When MoO2Cl2 adsorbed on amorphous HfO2 with a surface F density of 6.7 nm⁻² (cell footprint 1.19 nm²) is calculated with optB88-vdW//r2SCAN+rVV10 (remark: not checked against measurements; includes a rearrangement of the surface; one patch of a glass that a learned potential made; the slab has a lower form), the E_ads of the molecule (negative = bound) is -1.30 eV.
When H2 adsorbed on a full inhibitor layer of 1-hexyne (bound by BuCCH → C6H9* + ½ H2; 6.3 per nm²) on bare ruthenium(0001) (cell footprint 1.57 nm²) is calculated with rev-vdW-DF2//r2SCAN+rVV10 (remark: r2SCAN+rVV10 missed its lab check on layers' densities and losses), the E_ads of the molecule (negative = bound) is -0.05 eV.
We ran ωB97M-V//r2SCAN+rVV10 on HfCl4 adsorbed on a full inhibitor layer of phenol (bound by phenol + OH* → C6H5O* + H2O; 4.1 per nm²), less one molecule per cell, on a-SiO2 with a surface OH coverage of 4.1 per nm² (cell footprint 1.45 nm²) (remark: not checked against measurements; one patch of a glass that a learned potential made; the slab has a lower form) and found that its E_ads of the molecule (negative = bound) is -0.70 eV.
When HfCl4 adsorbed on a full inhibitor layer of pinacolborane (bound by HBpin → BC6H12O2* + ½ H2; 2.7 per nm²), less one molecule per cell, on bare copper(111) (cell footprint 1.48 nm²) is calculated with rev-vdW-DF2//r2SCAN+rVV10 (remark: not checked against measurements; the inhibitors move aside, over an unknown barrier), the E_ads of the molecule (negative = bound) is -1.10 eV.
We ran r2SCAN+rVV10 on Mo(CO)6 adsorbed on a full inhibitor layer of benzaldehyde (bound by benzaldehyde → benzaldehyde*; 2.2 per nm²), less one molecule per cell, on bare (100) face of TiN (cell footprint 1.78 nm²) (remark: not checked against measurements; its electronic state is in doubt) and found that its E_ads of the molecule (negative = bound) is -1.25 eV.
We ran optB88-vdW//r2SCAN+rVV10 on MoOCl4 adsorbed on a full inhibitor layer of aniline (bound by aniline → C6H6N* + ½ H2; 2.7 per nm²), less one molecule per cell, on bare tungsten(110) (cell footprint 1.48 nm²) (remark: not checked against measurements) and found that its E_ads of the molecule (negative = bound) is -5.51 eV.